{"compound": "2H-AlN", "system": "H-Ca pair (Hᵢ–Ca_Al), charge +1, spin 1/2, about C1 symmetry, nucleus: Al with 4 N at 1.85 to 1.91 Å, 1.91 Å from the atom with the most spin", "method": "HSE06", "remark": "the isotropic part lacks core polarization", "aluminum-27 A-tensor principal value closest to zero [MHz]": -26.2, "intermediate-magnitude principal value of the ²⁷Al hyperfine tensor [MHz]": -28.5, "largest-magnitude principal component of A(²⁷Al) [MHz]": -29.4}
{"compound": "α-Al2O3", "space_group": "R-3c", "system": "Ru on Al's site, charge +2, spin 3/2, about C3 symmetry, nucleus: Al with 6 O at 1.80 to 2.08 Å, 2.74 Å from the atom with the most spin", "method": "HSE06", "remark": "the isotropic part lacks core polarization", "aluminum-27 A-tensor principal value closest to zero [MHz]": -0.31, "intermediate-magnitude principal value of the ²⁷Al hyperfine tensor [MHz]": -0.31, "largest-magnitude principal component of A(²⁷Al) [MHz]": 2.17}